Computed values

compound; symmetry; functional; remark; excess enthalpy over a mechanical mixture of P-62m YCuIn and P-62m YPdIn [meV per atom]
hexagonal intermetallic Y3Cu2PdIn3; P-62m, hexagonal; TM; doubtful; 14.94